α-quartz SiO<sub>2</sub>(10-10) with a vicinal silanol density of 7.6 nm⁻², etch step (*O)3Si(OH) + H2O(g) + H2O(g) → (*O)2Si(OH)2 + *OH + H2O(g) (H2O breaking the Si-O back bond, with a second H2O as the proton's relay), 1.31 nm² slab model by transition-state theory on rev-vdW-DF2//r2SCAN+rVV10 (remark: r2SCAN+rVV10 missed its lab check on barriers; a lower path may exist; the products lie above the transition state) -> log10 of the rate constant of crossing the barrier in s⁻¹ (from the adsorbed state, 25 °C) -27.7, log10 of the rate constant of crossing the barrier in s⁻¹ (from the adsorbed state, 250 °C) -10.5, log10 of the rate constant of crossing the barrier in s⁻¹ (from the adsorbed state, 600 °C) -1.4
amorphous Si<sub>3</sub>N<sub>4</sub> with NH<sub>2</sub> and NH surface densities of 4.3 and 4.3 nm⁻², etch step (*N)2(*NH)Si(NH2) + HF(g) + HF(g) → (*N)(*NH)SiF(NH2) + *NH + HF(g) (HF breaking the Si-N back bond (to *N), with a second HF as the proton's relay), reacting Si initially has N nearest neighbors at 1.71, 1.71, 1.81 and 1.85 Å and loses its bond to the one at 1.81 Å, 1.16 nm² cell by transition-state theory on r2SCAN+rVV10 (remark: this method missed its lab check on barriers; a higher saddle may lie on the way; a proton is already shared or passed in the adsorbed state; its edge-sharing tetrahedra may be unusually reactive; one patch of a glass that a learned potential made; one site of one small amorphous model; the surface is metastable, as it has a lower form) -> log10 of the rate constant of crossing the barrier in s⁻¹ (from the adsorbed state, 25 °C) -15.6, log10 of the rate constant of crossing the barrier in s⁻¹ (from the adsorbed state, 250 °C) -3.5, log10 of the rate constant of crossing the barrier in s⁻¹ (from the adsorbed state, 600 °C) 2.9
(2×1)-reconstructed Si(100) carrying one Br on every dimer atom, etch step (*Si)2SiBr2 → the surface without it + SiBr2(g) (SiBr2 leaving; once the site has reacted with 1 Br2), A = 1.18 nm² per surface cell by transition-state theory on rev-vdW-DF2//r2SCAN+rVV10 (remark: r2SCAN+rVV10 missed its lab check on barriers; includes the strain of a crowded layer; one ligand starts as a bridge to another atom; other bonds change too) -> log10 of the rate constant of crossing the barrier in s⁻¹ (25 °C) -2.8, log10 of the rate constant of crossing the barrier in s⁻¹ (250 °C) 4.0, log10 of the rate constant of crossing the barrier in s⁻¹ (600 °C) 7.6